Computed values

Calculations on Cu₂CdPbSe₂Te₂ (Fmm2, orthorhombic) (at p = 2 GPa) with r2SCAN+rVV10 yield a N(E) within ~0.2 eV of EF of 0.197 states/eV per atom.